Calculations on Co2PdNi5 [R3m] with DFT-PBEsol yield an isotropic aggregate V$_S$ of 3.301 km/s and a Debye temperature derived from elastic moduli of 492.8 K.
With MACE-MPA-0 (machine-learned potential), we obtain for Mn$_2$Co$_5$RhAl$_8$ [I4/mmm] an isotropic aggregate V$_S$ of 3.870 km/s and a Debye temperature derived from elastic moduli of 554.8 K.
With MACE-MPA-0 (machine-learned potential), we obtain for Pt$_2$CoNi$_3$Cu$_6$ [Cm] an isotropic aggregate V$_S$ of 2.316 km/s and a Debye temperature derived from elastic moduli of 334.4 K.
With MACE-MPA-0 (machine-learned potential), we obtain for Bi$_6$Cu$_2$SiGeSe$_{14}$ [P3] an isotropic aggregate V$_S$ of 1.288 km/s and a Debye temperature derived from elastic moduli of 141.5 K.
With SevenNet-0 (machine-learned potential), we obtain for Zr$_4$AsSeS$_4$ [Cm] an isotropic aggregate V$_S$ of 2.374 km/s and a Debye temperature derived from elastic moduli of 280.2 K.
With DFT (LDA), we obtain for Sc$_6$AlGaO [F$\bar{4}$3m] an isotropic aggregate V$_S$ of 3.568 km/s and a Debye temperature derived from elastic moduli of 453.4 K.
With DFT-HSE06, we obtain for AgAu$_3$Sn$_4$Sb$_4$ [P$\bar{4}$3m] an isotropic aggregate V$_S$ of 0.847 km/s and a Debye temperature derived from elastic moduli of 96.87 K.
With PET-OMat-S (machine-learned potential), we obtain for SnPb5SeTeS4 [Pm] an isotropic aggregate V$_S$ of 1.551 km/s and a Debye temperature derived from elastic moduli of 167.0 K.
Calculations on ScTa$_2$Ru [Immm] with DFT-PBEsol yield an isotropic aggregate V$_S$ of 2.591 km/s and a Debye temperature derived from elastic moduli of 335.2 K.
With PET-MAD-S 1.6 (machine-learned potential), we obtain for Li4Al3GaSe8 [I-4m2] an isotropic aggregate V$_S$ of 2.418 km/s and a Debye temperature derived from elastic moduli of 282.0 K.
With PET-MAD-S 1.6 (machine-learned potential), we obtain for CsKTl$_2$Se$_4$ [I422] an isotropic aggregate V$_S$ of 1.443 km/s and a Debye temperature derived from elastic moduli of 149.5 K.
Calculations on Y$_3$NbO$_7$ [C222$_1$] with DFT-PBEsol yield an isotropic aggregate V$_S$ of 3.852 km/s and a Debye temperature derived from elastic moduli of 541.6 K.
With PET-OMat-S (machine-learned potential), we obtain for Sn2Ge2Si9C [Cm] an isotropic aggregate V$_S$ of 3.542 km/s and a Debye temperature derived from elastic moduli of 426.1 K.
With MACE-MPA-0 (machine-learned potential), we obtain for Li9SbAs2 [Immm] an isotropic aggregate V$_S$ of 3.095 km/s and a Debye temperature derived from elastic moduli of 408.1 K.
Calculations on IrPdNi4Ge4Si2 [I4mm] with DFT-r2SCAN yield an isotropic aggregate V$_S$ of 2.462 km/s and a Debye temperature derived from elastic moduli of 343.6 K.
With DFT-r2SCAN, we obtain for Sc3Ir2Co [P-3m1] an isotropic aggregate V$_S$ of 2.731 km/s and a Debye temperature derived from elastic moduli of 357.5 K.